We ran PBEsol on diffusion of the interstitial H along the Σ5 (210)[001] symmetric tilt grain boundary in fluorite NiSi2 (remark: not checked against measurements) and found that its defect formation energy at the boundary minus that of the same defect in bulk NiSi2 is -1.15 eV.